Calculated properties

Y3Zn2Al4 [C2/m] was studied in r2SCAN, where its elastic constant C46 equals 1.6 GPa.
tetragonal Pd8Au [I4/mmm] was studied in r2SCAN, where its elastic constant C11 equals 261 GPa, its elastic constant C12 equals 123 GPa, its elastic constant C13 equals 160 GPa, its elastic constant C33 equals 215 GPa, its elastic constant C44 equals 67.3 GPa and its elastic constant C66 equals 24.5 GPa.